Q: What does HSE06 give for MgScIr2Ga2 (P-3m1, #164)?
A: The electronic DOS in a window of about ±0.2 eV centered on the Fermi energy is 0.187 states/eV per atom.

Task: estimate the r2SCAN result for the (001) surface of RhAg8 (I4/mmm) (6.1 Å film) (remark: doubtful).
Answer: electronic DOS in a window of about ±0.2 eV centered on the Fermi energy 0.314 states/eV per atom

Q: What does r²SCAN+rVV10 give for CoCrP2 (Pmc2_1, #26)?
A: The electronic DOS in a window of about ±0.2 eV centered on the Fermi energy is 0.302 states/eV per atom, the spin polarization P close to the Fermi level is -32.40 % and the largest on-site spin moment is 1.449 μ_B.

Task: estimate the PBEsol result for a (001)-oriented slab of Ni2Al5 (approximately 10 Å thick).
Answer: electronic DOS in a window of about ±0.2 eV centered on the Fermi energy 0.391 states/eV per atom

Task: estimate the LDA result for MoPd5 (Cmmm, #65).
Answer: electronic DOS in a window of about ±0.2 eV centered on the Fermi energy 0.883 states/eV per atom

Task: estimate the r2SCAN result for a (1 0 0)-oriented surface of La3Mn2N5 (Immm, #71) (d_slab = 5.4 Å) (remark: not the ground state).
Answer: electronic DOS in a window of about ±0.2 eV centered on the Fermi energy 0.164 states/eV per atom, spin polarization P close to the Fermi level 20.20 % and largest on-site spin moment 3.342 μ_B

Task: estimate the PBEsol result for a (1 0 1)-oriented surface of Ti4PtZn (P4/mmm, #123) (d_slab = 8.9 Å).
Answer: electronic DOS in a window of about ±0.2 eV centered on the Fermi energy 1.031 states/eV per atom

Task: estimate the PBEsol result for a (11-20)-oriented surface of ZrTa2WC4 (R3m, #160) (d_slab = 4.7 Å).
Answer: electronic DOS in a window of about ±0.2 eV centered on the Fermi energy 0.540 states/eV per atom

Q: What does AM05 give for a (11-20)-oriented slab of BaSrCu2Si2 (roughly 8 Å in thickness, outermost Ba sites occupied by La)?
A: The electronic DOS in a window of about ±0.2 eV centered on the Fermi energy is 0.757 states/eV per atom.

Task: estimate the rMS-RPBEl result for a (1 1 0)-oriented surface of WRh4Pt4 (I4/mmm, #139) (d_slab = 11.5 Å).
Answer: electronic DOS in a window of about ±0.2 eV centered on the Fermi energy 0.975 states/eV per atom

Task: estimate the HSE06+D3(BJ) result for a 2D sheet of ScHCl (R-3m, #166) (3-layer-thick film).
Answer: electronic DOS in a window of about ±0.2 eV centered on the Fermi energy 0.156 states/eV per atom

Task: estimate the HSE06 result for the (100) surface of BaGaSbF (P4/nmm) (7.2 Å film) (remark: doubtful).
Answer: electronic DOS in a window of about ±0.2 eV centered on the Fermi energy 0.134 states/eV per atom

Task: estimate the LDA result for a (0001)-oriented slab of Co2Si3 (roughly 9 Å in thickness, outermost Si sites occupied by Al).
Answer: electronic DOS in a window of about ±0.2 eV centered on the Fermi energy 0.290 states/eV per atom

Task: estimate the PBEsol result for the (11-20) surface of Ba2Pt2Al (R-3m) (6.5 Å film) (remark: doubtful).
Answer: electronic DOS in a window of about ±0.2 eV centered on the Fermi energy 0.622 states/eV per atom

Task: estimate the HSE06 result for a (0 0 1)-oriented surface of V3Mo (Cmcm, #63) (d_slab = 4.3 Å).
Answer: electronic DOS in a window of about ±0.2 eV centered on the Fermi energy 0.829 states/eV per atom

Q: What does BEEF-vdW give for a (0 1 0)-oriented surface of NbW3Mo8 (Cmmm, #65) (d_slab = 4.7 Å)?
A: The electronic DOS in a window of about ±0.2 eV centered on the Fermi energy is 1.681 states/eV per atom.

Task: estimate the LDA result for CaAuCuGe2 (I-4m2).
Answer: electronic DOS in a window of about ±0.2 eV centered on the Fermi energy 0.305 states/eV per atom

Task: estimate the v2-sregTM result for a (1 0 0)-oriented surface of Rh2In2Sn (P4/mbm, #127) (d_slab = 10.6 Å).
Answer: electronic DOS in a window of about ±0.2 eV centered on the Fermi energy 0.593 states/eV per atom

Q: What does OFR2 give for Ta3V (Fm-3m)?
A: The electronic DOS in a window of about ±0.2 eV centered on the Fermi energy is 1.531 states/eV per atom and the mean carrier speed at the Fermi energy is 4.568 10⁵ m/s.

Q: What does r²SCAN-L give for a (1 1 0)-oriented surface of ZrAgAl (Cmcm, #63) (d_slab = 9.1 Å)?
A: The electronic DOS in a window of about ±0.2 eV centered on the Fermi energy is 0.757 states/eV per atom.

Q: What does r2SCAN give for Ag3Te (Pm-3m, #221)?
A: The electronic DOS in a window of about ±0.2 eV centered on the Fermi energy is 0.205 states/eV per atom and the mean carrier speed at the Fermi energy is 10.59 10⁵ m/s.

Q: What does AM05 give for a (1 1 0)-oriented surface of TaPd (P4/mmm, #123) (d_slab = 7.9 Å)?
A: The electronic DOS in a window of about ±0.2 eV centered on the Fermi energy is 1.190 states/eV per atom.

Q: What does r2SCAN give for a 2D sheet of ReOF2 (C2/m, #12) (2-layer-thick film)?
A: The electronic DOS in a window of about ±0.2 eV centered on the Fermi energy is 0.179 states/eV per atom.

Task: estimate the PBEsol result for a (110)-oriented slab of TaRh2Al (roughly 10 Å in thickness, outermost Al sites occupied by Ga).
Answer: electronic DOS in a window of about ±0.2 eV centered on the Fermi energy 0.707 states/eV per atom

Q: What does LDA give for Fe2Ir3Zn (P4/mmm, #123)?
A: The electronic DOS in a window of about ±0.2 eV centered on the Fermi energy is 0.939 states/eV per atom, the spin polarization P close to the Fermi level is 2.43 % and the largest on-site spin moment is 1.655 μ_B.

Q: What does HISS give for a (1 1 0)-oriented surface of Ta3Ag2 (I4/mmm, #139) (d_slab = 9.5 Å)?
A: The electronic DOS in a window of about ±0.2 eV centered on the Fermi energy is 0.504 states/eV per atom.

Q: What does HSE06 give for a (10-10)-oriented surface of ScZn2 (P6_3/mmc, #194) (d_slab = 9.0 Å)?
A: The electronic DOS in a window of about ±0.2 eV centered on the Fermi energy is 0.444 states/eV per atom.

Q: What does rMS-RPBEl give for YAuCuIn (F-43m, #216)?
A: The electronic DOS in a window of about ±0.2 eV centered on the Fermi energy is 0.373 states/eV per atom and the mean carrier speed at the Fermi energy is 7.315 10⁵ m/s.

Task: estimate the r2SCAN result for a (0 0 1)-oriented surface of Nb6Mo5Cu (Immm, #71) (d_slab = 20.2 Å).
Answer: electronic DOS in a window of about ±0.2 eV centered on the Fermi energy 0.786 states/eV per atom

Task: estimate the PBEsol result for a (1 0 0)-oriented surface of YMnSiN (P4/nmm, #129) (d_slab = 3.6 Å).
Answer: electronic DOS in a window of about ±0.2 eV centered on the Fermi energy 0.696 states/eV per atom, spin polarization P close to the Fermi level -4.68 % and largest on-site spin moment 0.434 μ_B

Q: What does PBEsol give for the (110) surface of NiCu3 (P4/mmm) (7.1 Å film)?
A: The electronic DOS in a window of about ±0.2 eV centered on the Fermi energy is 0.667 states/eV per atom.

Task: estimate the PBEsol result for Sc4Ag2ZnGa (R-3m).
Answer: electronic DOS in a window of about ±0.2 eV centered on the Fermi energy 0.908 states/eV per atom, Voigt–Reuss–Hill shear modulus 34.67 GPa, modulus of elasticity (Hill average) 92.07 GPa, elastic stiffness coefficient c11 152.9 GPa, elastic stiffness coefficient c12 64.64 GPa and elastic stiffness coefficient c13 50.66 GPa